CdPb2Br6, sheet / HSE06@PBE / E<sub>vac</sub> − E<sub>VBM</sub> 7.49 eV